Computed values

Task: estimate the HSEsol result for pyrite-type SiP2 (Pa-3).
Answer: density of states within about 0.4 eV of the Fermi level 0.083 states/eV per atom

Q: What does mTASK give for RbRaF6 (P-3) (remark: doubtful: the cells may differ in a second way, such as a distortion that only some of them made, so their differences needn't come from the stated change)?
A: The density of states within about 0.4 eV of the Fermi level is 0.929 states/eV per atom.

Q: What does TASK give for Ca3V2O7 (I4/mmm)?
A: The density of states within about 0.4 eV of the Fermi level is 0.285 states/eV per atom.

Q: What does GGA-PBEsol give for La2Cu2O5 (Pbam) (-1.2% biaxial strain in the (001) plane)?
A: The density of states within about 0.4 eV of the Fermi level is 0.243 states/eV per atom, the energy relative to the unstrained cell is 2.820 meV/atom and the mean in-plane stress, positive in tension is -3.237 GPa.

Task: estimate the r2SCAN+D3(BJ) result for C6H14AuN4O12 (P-1).
Answer: density of states within about 0.4 eV of the Fermi level 0.076 states/eV per atom

Task: estimate the OFR2 result for HfNb2Ta6C6 (Immm).
Answer: density of states within about 0.4 eV of the Fermi level 0.432 states/eV per atom

Task: estimate the LDA result for PtSe2O6F2 (P-3) (remark: doubtful: it relaxed to a cell whose proportions differ from the given one's by over 8%).
Answer: density of states within about 0.4 eV of the Fermi level 0.462 states/eV per atom

Task: estimate the GGA-PBEsol result for Hf5ZrC4N2 (C2/m).
Answer: density of states within about 0.4 eV of the Fermi level 0.171 states/eV per atom